{"compound": "α-cristobalite SiO2(101) with 2.4 OSiMe3 and 2.4 OH per nm²", "system": "O atom (in a molecule with no bond to the surface; bonded to S; one of 2 alike) of intact adsorbed MeSO3H, coverage 0.61 per nm²", "method": "PBEsol ΔSCF on r2SCAN+rVV10 geometries", "remark": "its lab check passed, but had no case like this; one of several forms of this termination", "O 1s core-level binding energy (CLBE, from the surface's pre-adsorption vacuum level, aligned to one measured peak) [eV]": 537.26, "O 1s chemical shift referenced to the substrate's own O 1s line [eV]": 0.03}